HSE run on TiNb2TaCo4Si4 (Pmm2) (remark: doubtful: the cell and its end members may not have kept one structure) finished: E_mix (ref. Ti3TaCo4Si4 and Nb3TaCo4Si4, both Pmm2) = 209.4 meV/atom